MACE-MPA-0 (machine-learned potential) gives Pd2AgCu3 (No. 139) (ordered, space group I4/mmm, 67% unlike pairs) a compression modulus of 129 GPa.